Calculated properties

Calculations on Cu adatom (single) on Cu(100), top layer Cu_3Ir in composition with DFT-PBEsol (remark: not checked against measurements; the adatom is partly embedded, or the surface buckles under it; probably depends on the cell's size; the added element's arrangement is assumed) yield an activation barrier for atomic exchange between the adatom and the surface layer of 0.758 eV.